ωB97M-V/SMD//B3LYP-D4 predicts that the aqueous cleavage of the Si-O bond of SiH-O at a corner of the cage Si4O6, whose other corners bear H (a cluster model of hydrogen silsesquioxane) by OH⁻ (3 extra explicit H2O, [etchant] = 1 M, associative pathway) (remark: this method missed its lab check; no saddle was found, so a constrained structure stands in for it) has an electronic energy of the first transition state (Si-O bond formation) relative to the separated reactants of -21.5 kJ/mol.

ωB97M-V/SMD//B3LYP-D4 gives the Ge(GeH3)(SiH3)(OH)-GeH3/HF2⁻ etch reaction (SiGe cluster model, Ge-Ge bond breaking, aqueous) (direct reaction in 1 M etchant without forming an adduct, 3 extra explicit solvent waters) (remark: this method missed its lab check; no saddle was found, so a constrained structure stands in for it) an electronic energy of the first transition state relative to the separated reactants (Ge-F forms and Ge-Ge breaks) of 58.4 kJ/mol.

ωB97M-V/SMD//B3LYP-D4 predicts that aqueous H2O2/H3O⁺ oxidation of the Ga-P bond in the GaP model cluster Ga(OH)2(H2O)-PH2 (stepwise oxidation mechanism, with 3 additional explicit waters, etchant as a preformed complex at 1 M) (remark: this method missed its lab check; probably too high, as this functional overestimates saddles with a long O-O bond; includes the metal's uptake of water; the metal may hold too few waters) has an electronic energy of the first transition state relative to the separated reactants (P-O forms, O-O breaks and 2 H transfers) of 19.0 kJ/mol.

ωB97M-V/SMD//B3LYP-D4 predicts that the SiH(SiH3)F-SiH3 + HO2⁻ reaction in water (Si–Si bond oxidation, silicon cluster model) (3 additional explicit water molecules, 1 M etchant, stepwise oxidation) (remark: this method missed its lab check; no saddle was found, so a constrained structure stands in for it) has an electronic energy of the first transition state (Si-O bond formation) relative to the separated reactants of -33.8 kJ/mol.

ωB97M-V/SMD//B3LYP-D4 gives HF2⁻-mediated Ge–O bond scission in the GeO2 model cluster GeCl3-OGeH3 in water (3 extra explicit H2O, [etchant] = 1 M, associative pathway) (remark: this method missed its lab check; no saddle was found, so a constrained structure stands in for it) an electronic energy of the first transition state (Ge-F bond formation) relative to the separated reactants of -17.0 kJ/mol.

ωB97M-V/SMD//B3LYP-D4 gives the Mo–O bond-breaking reaction of the MoO3 model cluster MoO2(OH)-OMoO2OH with HO2⁻ (O–O bond retained) in water (3 added explicit waters, c(etchant) = 1 mol/L, via initial addition of the new group to the metal) (remark: this method missed its lab check; the vibrations don't confirm a saddle; includes the metal's uptake of water; the metal may hold too few waters; forms with a further bridge, which can be much lower, were left out) an electronic energy of the first transition state (Mo-O bond formation) relative to the separated reactants of -151.8 kJ/mol and a third-step (Mo–O bond scission) transition-state electronic energy relative to the reactants at infinite separation of -122.2 kJ/mol.